Calculated properties

We ran r²SCAN on r²SCAN+rVV10 geometries on a freestanding anatase-phase (I41/amd) TiO2 nanosheet with (101) faces and 4 cation layers (2×1 cell, with 2 NH3 taken up on each face per 39 Å² cell) (remark: not checked against measurements; these methods wrongly put other TiO2 phases below rutile) and found that its E − E(bulk P42/mnm rutile + free NH3) at 0 K is -67.1 meV per cation and its excess energy of the underlying bulk polymorph over bulk rutile (P42/mnm) is -42.5 meV per cation.